* C–H activation step C5H6(a) → C5H5(a) + H(a) on the Si-terminated (111) facet of CoSi2: rev-vdW-DF2 (remark: this method missed its lab check) activation barrier from the adsorbed reactant 1.00 eV, energy of the transition state relative to the gas-phase reactant -0.07 eV
* gaseous GeHBr, name: bromogermylene: r2SCAN-D4//ωB97X-D3(BJ) (remark: not checked against measurements) adiabatic ionization energy 9.06 eV, vertical electron affinity 1.35 eV, adiabatic electron affinity 1.52 eV, anion vertical detachment energy 1.64 eV
* freestanding Hf0.5Zr0.5O2 membrane with (111) faces and 2 cation layers, derived from the polar oIII polymorph (Pca2_1), polar axis along c, alternating Hf and Zr planes, 4 H2O adsorbed on each surface and 1 H⁺ transferred from the positive to the negative surface per 45 Å² cell: r2SCAN+rVV10 (remark: not checked against measurements; some molecules are loosely bound and turn easily; sensitive to the arrangement of H; the k-mesh can miss a band edge) electron affinity (from the bulk band edge, polarization's positive face) 1.62 eV, electron affinity (from the bulk band edge, polarization's negative face) 0.59 eV
* amorphous indium gallium oxide with an atomic In:Ga ratio of 1:2, Ga atom (neighbours O at 1.82, 1.94 and 1.98 Å; nearest metal Ga at 2.89 Å; 1.78 Å from the defect) with the most spin in its sphere at an O vacancy (charge +1; the missing O was bonded to 3 Ga; nearest metals Ga at 1.8 Å, Ga at 2.3 Å, Ga at 2.7 Å, Ga at 2.9 Å and Ga at 3.0 Å): r²SCAN (remark: not checked against measurements; a learned potential made the glass; it may ionize in a larger cell; this method's Ga and In couplings were 30 to 70% too small in two measured radicals; the isotropic part lacks core polarization; this form is never the stable one in HSE06) isotropic ⁶⁹Ga hyperfine coupling 3189 MHz, principal ⁶⁹Ga hyperfine value (smallest in size) 3121 MHz, principal ⁶⁹Ga hyperfine value (middle in size) 3123 MHz, principal ⁶⁹Ga hyperfine value (largest in size) 3324 MHz
* breakup of the free negative ion PbF3⁻ into PbF2 and F⁻ fragments: ωB97M-V//ωB97X-D3(BJ) (remark: not checked against measurements) dissociation energy at 0 K 3.11 eV
* Si nitride Si-N bond cleavage by HF2⁻ (Si(NH2)2F-NHSiH3 cluster, aqueous phase), 1 further explicit water, etchant at 1 mol/L, associative path: r2SCAN-D4/SMD//B3LYP-D4 (remark: this method missed its lab check; probably overstates the barrier, as another protonated group would leave first; with so few waters the separated reactants lie too high, so the etchant seems too reactive; ωB97M-V's Si-N barriers are far below those from measured etch rates) Gibbs energy barrier at 25 °C (largest rise from the reactants or any minimum reached first) 46.5 kJ/mol, log10 of the Eyring rate per bond in s⁻¹ (25 °C, 1 mol/L of etchant) 4.6
* zinc-blende SiGe, B_i, an ordered alloy, charge 0, spin 1/2, about Cs symmetry, nucleus: Si with 1 B at 1.96 Å and 3 Ge at 2.38 to 2.47 Å, 2.92 Å from the atom with the most spin: DD-PBE0 on HSE06 geometries (remark: this charge is never the stable one) net spin on the atom (in its Voronoi cell) 0.019 electrons
* CoW2B2 (space group Immm, orthorhombic): r2SCAN + SOC (remark: not checked against measurements) ballistic conductance per area (across the (001) plane) 0.539 ×10¹⁵ S/m², ballistic conductance per area (across the (100) plane) 0.696 ×10¹⁵ S/m², ballistic conductance per area (across the (010) plane) 0.791 ×10¹⁵ S/m², ballistic conductance per area (across the (110) plane) 0.719 ×10¹⁵ S/m², ballistic conductance per area (across the (101) plane) 0.674 ×10¹⁵ S/m², ballistic conductance per area (across the (011) plane) 0.731 ×10¹⁵ S/m²
* F/Si(111) at a coverage of one F on every top-layer Si atom, etch step (*Si)2SiF2 + HCl(g) → (*Si)SiClF2 + *SiH (HCl breaking the Si-Si back bond; once the site has reacted with 1 F2), lateral cell size: 1.15 nm²: rev-vdW-DF2//r2SCAN+rVV10 (remark: r2SCAN+rVV10 missed its lab check on barriers; an adsorbed atom starts beneath the surface; other bonds change too) reverse barrier 1.78 eV
* the gas-phase reaction SbI3 + NH3 → SbI2(NH2) + HI: transition-state theory on ωB97M-V (remark: not checked against measurements; the saddle lies below the separated products; the barrier from the reactants' complex may be much higher) log10 of the rate per molecule in s⁻¹ under 100 Pa of the co-reactant (200 °C) -5.1, log10 of the rate per molecule in s⁻¹ under 100 Pa of the co-reactant (300 °C) -3.7, log10 of the rate per molecule in s⁻¹ under 100 Pa of the co-reactant (400 °C) -2.6
* amorphous InGaZnO4, O atom (bonded to 2 In and 1 Ga; 2.81 Å from the defect) at interstitial H (charge +1; as a hydroxyl; nearest metals Zn at 2.3 Å, Zn at 2.3 Å, Zn at 2.5 Å, In at 2.6 Å and Ga at 2.9 Å): r²SCAN (remark: such values missed their lab check; a learned potential made the glass) quadrupole coupling C_Q of ¹⁷O 4.55 MHz, field-gradient asymmetry η 0.51
* the gas-phase dissociative ionization e⁻ + AgH → Ag + H⁺ + 2 e⁻: ωB97M-V//ωB97X-D3(BJ) (remark: not checked against measurements) thermochemical threshold energy at 0 K 15.82 eV